DFT results

crystal  symmetry  functional  result
orthorhombic TiRh2  #62  DFT-r2SCAN  V/N 14.2 Å³ per atom
K2BrCl5  P21/m  DD-r2SCANH with spin-orbit coupling  theoretical E_gap 5.06 eV
rhombohedral Ca4MnO6  #167  DFT-r2SCAN  formation energy -2.95 eV per atom
Na2ZnH4  I4/mmm  r2SCAN+rVV10  magnetic moment per atom 0.00 Bohr magnetons per atom